First-principles data

## rhombohedral LaRh2CoGa4 [R-3m, #166], (11-20) surface, d_slab = 10.4 Å
hybrid DFT (HSE06) results
work function Φ: 4.04 eV

## monoclinic tantalum tetratelluride [C2/c, #15], aluminum at the tantalum position, 1/6 substitution
hybrid DFT (HSE06) results
remark: doubtful: it includes the strain energy of another functional's geometry
energy of substitution: 1.39 eV

## monoclinic Hf2Ti3Ge4 [P2_1/c, #14], (010) surface, d_slab = 10.3 Å
PET-OMAD-S (machine-learned potential) results
surface energy per unit area: 2.17 J m-2

## tetragonal La2Pd2Pb [P4/mbm, #127], nickel at the palladium position, 1/12 substitution
DFT (r2SCAN) results
unit-cell edge length a: 8.014 Å
unit cell dimension c: 3.912 Å
doped-site bond distance d_avg, averaged over the 9 nearest neighbours: 3.023 Å
atomic volume change ΔΩ/Ω_0: -0.719 %